[SevenNet-l3i5 (machine-learned potential)] Hf4Zr3Ti (space group Pmn21), (110) surface, 10.6 Å film: surface formation energy = 1.26 J/m²
[DFT-HSE06] calcium digermanide (space group P-3m1, trigonal), substitutional Hf impurity at the Ca site (Hf_{Ca}) (7-fold site), 1-in-12 replacement: electronic density of states near the Fermi level (within about 0.4 eV) = 0.238 states/eV per atom
[DFT-PBEsol] (1 1 0) TmPtSb surface (space group F-43m, cubic), thickness t = 4.6 Å: surface formation energy = 1.03 J/m²
[DFT-r2SCAN] A15 V3Pt (space group Pm-3n, cubic), substitutional Pb impurity at the vanadium site (Pb_{V}), 1-in-24 replacement: unit-cell edge length a = 4.820 Å, average distance from the dopant site to its 14 nearest neighbors = 2.881 Å, change in average atomic volume = 2.314 %
[r2SCAN+rVV10] TaOCl2Br (space group C2/m, monoclinic), neutral O vacancy (V_{O}), 30 atoms per supercell: total spin moment per cell = 2 μ_B, maximum atom-resolved spin moment = 0.260 μ_B
[DFT-r2SCAN] (0 1 0) Mg2La3Pt2AuIn surface (space group Amm2, orthorhombic), thickness t = 19.7 Å: E_vac − E_F = 2.75 eV
[DFT-PBEsol] ordered Cs0.75Rb0.25SrSb (space group I4mm, tetragonal): longitudinal wave velocity of the polycrystalline aggregate = 2.536 km s⁻¹, isotropic aggregate V_S = 1.339 km s⁻¹, θ_D^el = 124.6 K
[r2SCAN+rVV10] MgNbZn2 (space group P4/mmm, tetragonal): calculated E_gap = 0.00 eV
[DFT-HSE06] MnGaGe (space group P4/nmm, tetragonal), substitutional Re impurity at the Mn site (Re_{Mn}), 1-in-8 replacement (remark: doubtful: it includes the strain energy of another functional's geometry): substitution energy = 0.70 eV
[DFT-HSE06] ordered YTe0.5Se0.5 (space group R3m, rhombohedral), substitutional Br impurity at the Se site (Br_{Se}), 1-in-7 replacement (remark: doubtful): electronic density of states near the Fermi level (within about 0.4 eV) = 0.368 states/eV per atom
[DFT-HSE06] CsRbAgAuSSe (space group P1) (remark: doubtful: the cells may differ in a second way, such as a distortion that only some of them made, so their differences needn't come from the stated change): ΔH_mix relative to CsRbAg2SSe (Amm2) and CsRbAu2SSe (Amm2) = -11.56 meV per atom
[DFT-PBEsol] ScNbCo2Sb2 (space group Pmn21, orthorhombic): lowest zone-centre optic mode frequency (negative when imaginary) = 99.16 cm^-1